1. ordered HfS1.25Se0.75 (#8): DFT (PBEsol) average of the 6 shortest interatomic distances from the Hf site 2.577 Å
2. HfSi3O8 (#10): DFT (PBE) average of the 6 shortest interatomic distances from the Hf site 2.053 Å
3. tungsten hafnium oxide WHf3O8 (#12): DFT (r2SCAN) average of the 6 shortest interatomic distances from the Hf site 2.079 Å
4. hafnium niobium nitride HfNb7N8 (#10): DFT (PBEsol) average of the 6 shortest interatomic distances from the Hf site 2.195 Å
5. ordered HfS1.25Te0.25Se0.5 (#8): DFT (PBEsol) average of the 6 shortest interatomic distances from the Hf site 2.609 Å
6. hafnium platinum selenide HfPtSe4 (#10): PBE+D3(BJ) average of the 6 shortest interatomic distances from the Hf site 2.666 Å
7. tantalum hafnium selenide TaHfSe4 (#10): rev-vdW-DF2 average of the 6 shortest interatomic distances from the Hf site 2.660 Å
8. HfSSe (P2/m): PBE+D3(BJ) average of the 6 shortest interatomic distances from the Hf site 2.605 Å